Crystal, System, Theory, Ni-Cl distance (bond that the reaction breaks) [Å], Ni-Cl Mayer bond order (bond that the reaction breaks), Si-N distance (bond that the reaction breaks) [Å], Si-N Mayer bond order (bond that the reaction breaks), Ni-N distance (bond that the reaction forms) [Å], Ni-N Mayer bond order (bond that the reaction forms)
reactant complex of the gas-phase ligand exchange Ni(tmeda)Cl2 + SiH3N(CH3)2 → Ni(N(CH3)2)(tmeda)Cl + SiH3Cl, triplet; tmeda: tetramethylethylenediamine, ωB97X-D3(BJ), 2.29, 0.68, 1.79, 0.88, 2.23, 0.33